{"compound": "TaAl", "space_group": "Cmcm", "method": "r2SCAN", "plasma frequency ωp [eV]": 4.85, "Fermi-surface rms average of vF [×10⁵ m/s]": 5.59, "bulk resistivity × electron mean free path [×10⁻¹⁶ Ω m²]": 13.3, "min. plasma freq. [eV]": 4.45, "Drude plasma energy (maximum over directions) [eV]": 5.56, "resistivity scaling figure of merit ρλ for the best axis [×10⁻¹⁶ Ω m²]": 10.4}
{"compound": "C26H36N2O4", "space_group": "No. 2", "method": "HSE06", "calculated smallest direct gap [eV]": 3.49, "calculated band gap with SOC [eV]": 3.49}
{"compound": "Pt1 Rb2 S1 Se1", "space_group": "No. 44", "method": "r2SCAN+rVV10", "electron DOS effective mass [m_0]": 2.8, "effective DOS Nc (T = 300 K) [cm^-3]": 1.2e+20, "energy of the next conduction band above the lowest one [eV]": 1.98, "hole effective mass mh* [m_0]": 1.3, "valence band DOS mass [m_0]": 2.5, "valence-band effective DOS at 300 K [cm^-3]": 9.9e+19}
{"compound": "In1 Ni2 Ti1", "space_group": "No. 123", "method": "r2SCAN", "Ti quadrupolar coupling constant CQ (absolute value) [MHz]": 16.4, "max. NQR freq. (Ti) [MHz]": 3.51, "electric field gradient Vzz at In [×10²¹ V/m²]": -14.1, "(Vxx − Vyy)/Vzz at the In site": 0.00, "In quadrupolar coupling constant CQ (absolute value) [MHz]": 262, "max. NQR freq. (In) [MHz]": 43.7}
{"compound": "silver zinc iodide", "space_group": "No. 31", "method": "r2SCAN+rVV10", "average Bader volume of Ag [Å³]": 25.0, "average Bader volume of Zn [Å³]": 15.5, "average Bader volume of I [Å³]": 44.3}
{"compound": "Ho1 K2 Nd1 Te4", "space_group": "No. 10", "method": "r2SCAN+rVV10", "electron m* (∥ b) [m_0]": 0.41, "me* at 2° from a [m_0]": 0.47, "effective electron mass at 2° to the ab-plane normal [m_0]": 0.79}
{"compound": "Na3Ag4F8", "space_group": "C2/m", "method": "r2SCAN", "saturation magnetisation μ_0M_s [T]": 0.031, "spin polarization P at the Fermi energy [%]": -65}
{"compound": "La3ReO8", "space_group": "Cmcm", "method": "r2SCAN", "electric field gradient Vzz at Re [×10²¹ V/m²]": 6.66, "(Vxx − Vyy)/Vzz at the Re site": 0.43, "Re quadrupolar coupling constant CQ (absolute value) [MHz]": 312, "max. NQR freq. (Re) [MHz]": 90.6}